At the optB88-vdW//rev-vdW-DF2 level, the reaction Ru(cymene)(chd)* → Ru(cyclo[C(CH(CH3)2)CHCHC(CH2)CHCH])(chd)* + H* on Ru(0001) precovered with 3.8 NH per nm² (1.59 nm² cell, chd: 1,3-cyclohexadiene, cymene: p-cymene) (remark: the same calculation in rev-vdW-DF2 missed its lab check on clean surfaces' barriers; it binds differently on the clean surface) shows a transition-state energy relative to that on the clean surface, both referenced to the gas phase of 0.73 eV.

At the r2SCAN ΔSCF on r2SCAN+rVV10 geometries level, an S atom (bonded to H and C, and to Cu of the surface) of intact adsorbed EtSH on pristine copper (111) substrate (coverage 1.14 per nm²) (remark: its lab check passed, but had no case like this) shows a S 2p3/2 binding energy (referenced to the Fermi level, calibrated to one measured line) of 163.61 eV.

At the LC-ωPBE-D3(BJ)/SMD//B3LYP-D4 level, the aqueous cleavage of the Si-N bond of Si(NH2)3-NHCH3 (a cluster model of SiCN) by water (helped by H3PO4) (3 further explicit waters, etchant at 1 mol/L, associative path) (remark: this method missed its lab check; probably overstates the barrier, as another protonated group would leave first; another path, with a much lower barrier, may be taken instead; ωB97M-V's Si-N barriers are far below those from measured etch rates) shows a maximum Gibbs energy rise from the reactants or any minimum to a later transition state at 25 °C of 47.9 kJ/mol and a log10 of the pseudo-first-order Eyring rate constant per bond in s⁻¹ at 25 °C and 1 mol/L etchant of 4.4.

At the ωB97M-V//ωB97X-D3(BJ) level, the gas-phase dissociation GeHMe2Cl⁺ → GeHMe2 + Cl⁺ (remark: not checked against measurements) shows a D(0 K) of 7.54 eV.

At the r2SCAN level, the point defect As_Al in α-Al2O3 (No. 167) (charge 0) shows an average partial charge from Bader analysis of 3 oxygen atoms 4.2 Å away from the defect center of -1.67 e and an average partial charge from Bader analysis of 2 oxygen atoms 5.0 Å away from the defect center of -1.67 e.

According to B2GP-PLYP-D3(BJ)//ωB97X-D3(BJ), the gas-phase DEA reaction GaH(OH) + e⁻ → Ga(OH) + H⁻ (remark: not checked against measurements) has a 0 K thermochemical threshold energy of 0.48 eV.

According to r2SCAN+rVV10, the band of the symmetric C-H stretch of CH2 bonded to C and N (the lower in wavenumber of 2 such; one mode per cell) at the reacting site after the step O-H* + Hf(NEtMe)4 → O-Hf(NEtMe)3* + HNEtMe on (2×1)-reconstructed Si(100) surface with each dimer capped by one OH and one H and all OH on the same side of the row (1.2 nm² cell) (remark: the product may have lower forms) has a ⟨d⟩ of the stretching bonds of 1.104 angstrom and a Cartesian harmonic force constant k coupling the two atoms along their bond of 26.6 eV/Å².

According to r2SCAN-D4//ωB97X-D3(BJ), the gas-phase dissociative ionization e⁻ + GaBr3(py) → GaBr3 + pyridine⁺ + 2 e⁻ (py: pyridine) (remark: not checked against measurements) has a 0 K thermochemical threshold energy of 10.23 eV.

According to r2SCAN-D4//ωB97X-D3(BJ), the gas-phase dissociative ionization e⁻ + RhBr(CO)3 → RhBr(CO)2 + CO⁺ + 2 e⁻ (remark: not checked against measurements) has a 0 K thermochemical threshold energy of 15.31 eV.

At the transition-state theory on rev-vdW-DF2//r2SCAN+rVV10 level, the reaction O-H* + HfI4 → O-HfI3* + HI on amorphous SiO2 with 4.1 OH per nm² (1.45 nm² cell, gas at 10 Pa) (remark: this method missed its lab check on sticking probabilities; one patch of a glass that a learned potential made; the slab has a lower form) shows a log10 k_r (reverse reaction, k_r in s⁻¹) at 250 °C of 11.4 and a log10 of the reaction probability at 250 °C of 0.0.

At the rev-vdW-DF2 level, the band of the Ge-H stretch of GeH bonded to three Ge (one mode per cell) at the reacting site before the step O-H* + MoO2Cl2 → O-MoO2Cl* + HCl on (2×1)-reconstructed Ge(100) surface with each dimer capped by one OH and one H and all OH on the same side of the row (1.3 nm² cell) (remark: not checked against measurements) shows an out-of-plane IR intensity per cell of 18 km/mol.

At the r2SCAN-D4/SMD//B3LYP-D4 level, the aqueous reaction between H2O and the [In(OH)3(NH2)]⁻ anion yielding NH3 and [In(OH)4]⁻ (undissociated molecules at 1 mol/L in pure water, no explicit solvent) (remark: checked against only a few measurements) shows a free energy of reaction ΔG_r (T = 25 °C) of -48.8 kJ/mol.

At the HSE06 level, interstitial oxygen in amorphous indium gallium zinc oxide (In:Ga:Zn = 1:3:6) (mean over 4 sites with 1 Ga + 3 Zn around the defect's anion, Fermi level at the conduction band minimum, against ½O2) (remark: a learned potential made the glass; not checked against measurements, and a related check on crystals missed) shows an E_f (q = -2) of -1.26 eV.

According to PBE0-D3(BJ)//ωB97X-D3(BJ), the Ir(O2CH)2 + rearranged O2CH⁺ + 2e⁻ channel in the electron ionization of gas-phase Ir(O2CH)3 (remark: not checked against measurements) has a 0 K thermochemical threshold energy of 10.92 eV.

According to PBE0-D3(BJ), the gas-phase reaction Ga(dmap)3 + H2O → Ga(OH)(dmap)2 + Hdmap (dmap: 1-dimethylamino-2-propoxo) (remark: not checked against measurements; the barrier from the reactants' complex may be much higher) has an enthalpy of activation at 298 K (one step, relative to separated reactants) of 10.7 kJ/mol and an activation entropy at 298 K and 1 bar for a single step, relative to separated reactants of -179 J/(mol K).

At the r2SCAN level, the Σ9 (114)[1-10] symmetric tilt grain boundary in CsCl-type RhAl (remark: not checked against measurements) shows an interfacial work of separation of 3.68 J/m2.

According to r2SCAN+rVV10, a ferroelectric Pca2_1 Hf0.5Zr0.5O2(001) film sandwiched between Pt(111) electrodes under short-circuit conditions (8 cation planes thick, ordered alloy, fcc Pt strained to fit the film, abrupt single-domain model, polarization counted from cubic fluorite, polarized from bottom to top, with one O moved from the film's outermost layer into the electrode at the top interface, one per 53 Å², neutral cell) (remark: not checked against measurements; the electrode is strained by up to 5.7%) has a relaxed d_min(vac–Zr) of 2.00 angstrom, a relaxed d_min(vac–Pt) of 1.83 angstrom, a relaxed d_min(vac–O) of 2.47 angstrom, a relaxed d_min(vac–Hf) of 2.11 angstrom and a distance from the moved O to the nearest Pt (after relaxation) of 1.95 Å.

At the rev-vdW-DF2 level, Al(CH3)3Cl(ads) on RuAl(100) with Al termination (remark: an adsorbate has partly split) shows a shortest Al_ads–Al_surf distance of 2.59 angstrom, a smallest bond length between Al of the adsorbate and Ru of the surface of 2.67 angstrom, a smallest bond length between C of the adsorbate and Al of the surface of 2.17 angstrom, a smallest bond length between Cl of the adsorbate and Al of the surface of 2.28 angstrom, a largest Al-C bond length inside the adsorbate of 2.26 angstrom and a d(Al–Cl) in the adsorbate of 2.80 angstrom.

At the r2SCAN+rVV10 level, a free-standing HfO2 slab (parent phase: monoclinic P21/c, orientation: (010), cation layers: 6) (bare) (remark: not checked against measurements; the k-mesh can miss a band edge) shows an electron affinity from the bulk CBM, averaged over both surfaces of 3.71 eV.

According to r2SCAN + Boltzmann transport with a constant relaxation time, TlCu4S3 (No. 123) (r2SCAN structure) (remark: this method missed its lab check on Hall coefficients for a constant mean free path; so anisotropic that a polycrystal's value can lie far from the mean) has an ordinary R_H at 295 K (H ∥ a, low-field limit, negative if electron-like) of 1.93 ×10⁻¹⁰ m³/C, a 295 K low-field ordinary Hall coefficient (B along c, electrons negative, holes positive) of 4.58 ×10⁻¹⁰ m³/C and a direction-averaged ordinary low-field Hall coefficient R_H at 295 K (negative for electrons) of 2.81 ×10⁻¹⁰ m³/C.

At the r2SCAN+rVV10 level, restructured amorphous InGaZnO4 bearing OH groups, of which 5.2 per nm² have been replaced with chlorine (1.16 nm² cell) (remark: a rebuilt layer, which a real surface needn't reach; from a provisional projection; one patch of a glass that a learned potential made) shows a mean ICOHP per Cl–Ga bond, added Cl with 1 Ga neighbours of -7.46 eV and an ICOBI bond index of the Cl–Ga bonds, averaged over added Cl with Ga coordination number 1 of 0.94.

At the LAK on r2SCAN geometries level, bulk ZnO (P63mc) in which titanium occupies 6.25% of the zinc positions (impurity density 2.6×10²¹ cm⁻³) (periodic array of neutral dopants, at the undoped r2SCAN lattice, no spin-orbit coupling) (remark: not checked against measurements; dopant states pin the Fermi level, so the carrier count is an estimate) shows a root-mean-square matrix element for electron scattering by dopants, multiplied by the cell volume, at wavevector transfer 0.60 Å⁻¹ and 1.05 eV from the band edge of 20 eV Å³.

At the PBE0-D3(BJ) level, the gas-phase reaction MoI3 + NH3 → MoI2(NH2) + HI (remark: not checked against measurements; the barrier from the reactants' complex may be much higher) shows an enthalpy of activation at 298 K (one step, relative to separated reactants) of 62.0 kJ/mol and an activation entropy at 298 K and 1 bar for a single step, relative to separated reactants of -131 J/(mol K).

At the HSE06 on r2SCAN+rVV10 geometries level, layered hexagonal phase of GaN with a scandium cation fraction of 33.3%, constrained to stay flat (clamped to the wurtzite phase's (0001) plane at -3% biaxial strain, one quasi-random Ga32Sc16N48 cell) (remark: not checked against measurements) shows a ΔE relative to the wurtzite film of 497.9 meV per formula unit.

According to HSE06, polar orthorhombic (Pca21) ZrO2 with Mg on 3.12% of the cation sites and Nb on 6.25% of the cation sites (stress-free, one quasi-random Zr29Nb2MgO64 cell, single domain, axis 1 the long one and 3 along the polarization as counted from fluorite) (remark: not checked against measurements) has a C44 of 86 GPa, a C55 of 76 GPa and a C66 of 115 GPa.

At the a collision-limit estimate on ωB97M(2)//PBE0-D3(BJ) level, the gas-phase reaction Co(SiH3)(CO)4 → Co(CO)4 + SiH3 (remark: not checked against measurements; far from the other functionals) shows an upper-bound log10 k(p→∞) at 200 °C, with k in s⁻¹ of -17.6, an upper-bound log10 k(p→∞) at 300 °C, with k in s⁻¹ of -11.2 and an upper-bound log10 k(p→∞) at 400 °C, with k in s⁻¹ of -6.7.

According to rev-vdW-DF2, one Ta atom on suspended single-layer 1H-TaS2 with one O substituting for S on the upper side (where it lands from below) (remark: the same calculation in r2SCAN+rVV10 missed its lab check) has a height relative to the layer mid-plane (negative below) of -1.85 angstrom.

At the ωB97M-V//ωB97X-D3(BJ) level, gaseous MoCpH(CO)3 (name: tricarbonyl(cyclopentadienyl)hydridomolybdenum) shows a ΔE_relax (cation, neutral geometry → cation geometry) of -0.44 eV.

At the RPBE level, Cl on N's site in rock-salt ZrN (Fm-3m) (remark: not checked against measurements) shows a V_rel of 12.6 Å³, a strain derivative of the formation energy under tensile biaxial strain in the (001) plane of -291 meV/% and a slope of defect formation energy vs. axial tensile strain, uniaxial stress in the [100] direction of -120 meV/%.

According to B2GP-PLYP-D3(BJ)//ωB97X-D3(BJ), the gas-phase dissociative ionization e⁻ + GeMe2(iPr) → GeMe(iPr) + CH3⁺ + 2 e⁻ (remark: not checked against measurements) has a 0 K thermochemical threshold energy of 11.87 eV.

At the r2SCAN+rVV10 on rescaled rev-vdW-DF2 geometries level, the Si-terminated tetragonal WSi2(112) surface with one Si atom at 0.5 Å depth replaced by Al (remark: the same calculation in rev-vdW-DF2 missed its lab check on pure metals) shows an energy to replace one silicon atom with aluminum using the elemental solids as reservoirs of -0.06 eV and a ΔE_seg (this site minus the equivalent site at 4.4 Å depth) of -0.17 eV.

According to LDA, LaLuO3 (perovskite) ((001) film at -3% biaxial strain, space group P21/m, pseudocubic axes a ≤ b, single domain at 0 K and fixed strain) (remark: not checked against measurements) has a mean zero-frequency dielectric permittivity ε(0) of 31.4, a static dielectric constant ε_s normal to the film plane of 35.2, a total (electronic + ionic) dielectric constant along a of 21.0, a static permittivity in the b direction of 37.9 and a static k value in the c direction of 35.2.